DFT results

With r2SCAN, we obtain for In on the As site in CuAu-type InGaAs2 (In and Ga in alternate (001) planes (the real alloy is mostly random), charge +2, atom: Ga with 3 As at 2.43 to 2.49 Å and 1 In at 2.57 Å, 2.6 Å from the defect) (remark: the ground state's spin is unsure) a Bader charge of Ga (ground state) of 0.44 e and a change in the Bader charge of Ga (from the perfect crystal) of -0.24 e.
Calculations on a Ga atom (in C4H10Ga; bonded to 2 C, and to 2 Cl of the surface) of reacted GaEt3 (split into C4H10ClGa (with Cl from the slab, on Cl) and C2H5 (on Ge)) on Si0.5Ge0.5(100)-(2×1), with one Cl on each dimer atom (coverage 0.82 per nm²) with r2SCAN on r2SCAN+rVV10 geometries (remark: one random arrangement of the alloy; other products may be lower) yield a Bader charge of Ga (ground state) of 1.30 e, a Bader charge of Ga (with the core hole, counting its charge) of 1.55 e and an adsorbate's gain of Bader electrons with the core hole (which overstates the charge transfer) of 0.32.
With r2SCAN, we obtain for vacancy-mediated Ga diffusion in OsAl [Pm-3m, #221] (on the Os sublattice, in a pair with one Os vacancy) a Bader charge of Ga (in the lowest state) of -0.44 e, a magnetic moment of Ga (in the lowest state) of 0 μB, a relaxation volume (in the lowest state) of 1.7 Å³, a shortest Ga-Al distance (in the lowest state) of 2.64 Å and a shortest Ga-Os distance (in the lowest state) of 2.81 Å.
With r2SCAN, we obtain for Ga hopping between interstitial positions in Ti3SiC2 [P63/mmc, #194] a Bader charge of Ga (at the transition state) of -0.69 e, a magnetic moment of Ga (at the transition state) of 0 μB, a relaxation volume (at the transition state) of 12.1 Å³, a shortest Ga-Si distance (at the transition state) of 2.35 Å and a shortest Ga-Ti distance (at the transition state) of 2.63 Å.
Calculations on a surface Ga atom (bonded to 3 N, and to 2 F of the adsorbate; level with the adsorbate-free surface's top heavy atom) beside intact adsorbed MoF6 on bare GaN(10-10) (coverage 1.01 per nm²) with r2SCAN on r2SCAN+rVV10 geometries yield a Bader charge of Ga (ground state) of 1.78 e and a Bader charge of Ga (with the core hole, counting its charge) of 2.09 e.
Calculations on a surface Ga atom (bonded to 4 O, and to F of the adsorbate; 1.1 Å below the adsorbate-free surface's top heavy atom) beside the adsorbed product of the step O-H* + O-MoF5* → (O)2MoF4* + HF (earlier: MoF6 binds at O-H and loses F as HF) on amorphous InGaZnO4 with 6.9 OH per nm² (coverage 0.86 per nm²) with r2SCAN on r2SCAN+rVV10 geometries (remark: one small patch, and a learned potential made the glass; the surface is metastable, as it has a lower form; the product may have lower forms) yield a Bader charge of Ga (ground state) of 1.96 e and a Bader charge of Ga (with the core hole, counting its charge) of 2.37 e.
With r2SCAN, we obtain for a Te–H defect pair (Te_P–H_i) in GaP (charge 0, atom: Ga with 1 H at 1.62 Å, 3 P at 2.34 Å and 1 Te at 3.03 Å, 1.6 Å from the defect) a Bader charge of Ga (ground state) of 0.84 e and a change in the Bader charge of Ga (from the perfect crystal) of 0.04 e.